DFT results

beta-Ga2O3 (C2/m, monoclinic), magnesium substitutional on gallium next to a sulfur substitutional on oxygen (MgGa–SO), in its lowest form at each charge by DFT-r2SCAN (remark: not checked against measurements) => min eig(Pij), elastic dipole tensor, q = +3, EF − E_VBM = 0 (positive for expansion) 10.5 eV, elastic dipole P_mid (intermediate eigenvalue, positive for outward expansion of the crystal), charge +3, EF = VBM 18.2 eV, largest principal value of the elastic dipole tensor in charge state +3 with the Fermi level at the VBM (positive for lattice expansion) 32.6 eV